DFT results

formula & symmetry & functional & remark & result \\
\hline
Pd$_{4}$Rh$_{2}$W & C2/m & r²SCAN & - & mean Bader charge (W) 1.18 e; mean Bader charge (Rh) -0.23 e; mean Bader charge (Pd) -0.18 e \\
Rh$_{5}$MnMg$_{2}$B$_{2}$ & P4/mbm & r²SCAN & - & mean Bader charge (Mg) 1.63 e; mean Bader charge (Mn) 0.71 e; mean Bader charge (Rh) -0.80 e; mean Bader charge (B) 0.00 e \\
AuCdKS$_{2}$ & P2/c & r²SCAN+rVV10 & - & hole mass (at 5° from the normal to the bc plane) 0.69 m_e; hole mass (along b) 1.0 m_e; hole mass (at 5° from c) 1.8 m_e \\
Pb$_{2}$PdLi$_{2}$ & Fddd & r²SCAN & - & mean Bader basin volume (Li) 4.0 Å³; mean Bader basin volume (Pd) 28.4 Å³; mean Bader basin volume (Pb) 35.6 Å³ \\
FeCr2O8(NO2) & C2/m & r²SCAN+U+rVV10 & elastically unstable & elastic constant (C46) 11.3 GPa \\
Er$_{2}$SiO$_{4}$S & Cmce & r²SCAN & - & electrons per atom (filled shells, Er 5d) 1.3; band centre from the valence band top (filled shells, Er 5d) -4.69 eV; electrons per atom (filled shells, Si 3p) 0.9; band centre from the valence band top (filled shells, Si 3p) -6.70 eV; electrons per atom (filled shells, O 2p) 5.0; band centre from the valence band top (filled shells, O 2p) -5.13 eV \\
InLi$_{3}$Br$_{6}$ & C2/c & r²SCAN+rVV10 & - & nearest neighbours (In–Br) 2.67 Å; nearest neighbours (Li–Br) 2.67 Å \\
Bi$_{2}$RuSc$_{8}$ & Immm & r²SCAN & - & states at the Fermi level 0.70 per eV per atom \\